Calculated properties

We ran r²SCAN+rVV10 and r²SCAN on wurtzite copper monoiodide (space group P6₃mc) and found that its frequency ω of the strongest infrared-active mode is 139 cm-1, its absolute infrared intensity of the most intense band is 41.1 km/mol, its total infrared absorption intensity is 64.0 km/mol and its highest polar LO phonon frequency is 156 cm-1. In experiments on CuI (zinc blende, F-43m), the zone-centre LO phonon is 147 cm⁻¹ (190 K, Raman).
When GaFeAg₂O₄ (space group P3̄m1) is calculated with r²SCAN+U and HSE06, the frequency ω of the strongest infrared-active mode is 351 cm-1, the absolute infrared intensity of the most intense band is 2353 km/mol, the total infrared absorption intensity is 5167 km/mol and the highest polar LO phonon frequency is 682 cm-1.
We ran r2SCAN on AgTeO₃ (space group P2₁/m) and found that its frequency ω of the strongest infrared-active mode is 608 cm-1, its absolute infrared intensity of the most intense band is 454 km/mol, its total infrared absorption intensity is 3804 km/mol and its highest polar LO phonon frequency is 765 cm-1.
We ran r²SCAN+rVV10 and r²SCAN on SnGeS3 (space group P21/c) and found that its frequency ω of the strongest infrared-active mode is 342 cm-1, its absolute infrared intensity of the most intense band is 287 km/mol, its total infrared absorption intensity is 2018 km/mol and its highest polar LO phonon frequency is 439 cm-1.
We ran r²SCAN and HSE06 on TiAgTeO₆ (space group C2/c) and found that its frequency ω of the strongest infrared-active mode is 436 cm-1, its absolute infrared intensity of the most intense band is 2217 km/mol, its total infrared absorption intensity is 9077 km/mol and its highest polar LO phonon frequency is 742 cm-1.
We ran r²SCAN+rVV10 and r²SCAN on Rb₂S₅ (dirubidium pentasulfide) (space group P2₁2₁2₁) and found that its frequency ω of the strongest infrared-active mode is 488 cm-1, its absolute infrared intensity of the most intense band is 97.6 km/mol, its total infrared absorption intensity is 496 km/mol and its highest polar LO phonon frequency is 505 cm-1.
When BaVSi2O7 (space group Cmcm) is calculated with r²SCAN+U and HSE06, the frequency ω of the strongest infrared-active mode is 937 cm-1, the absolute infrared intensity of the most intense band is 2102 km/mol, the total infrared absorption intensity is 8193 km/mol and the highest polar LO phonon frequency is 1283 cm-1.
We ran r2SCAN on Ti₂Ga₂O₇ (space group P2₁/c) and found that its frequency ω of the strongest infrared-active mode is 590 cm-1, its absolute infrared intensity of the most intense band is 2638 km/mol, its total infrared absorption intensity is 11904 km/mol and its highest polar LO phonon frequency is 1019 cm-1.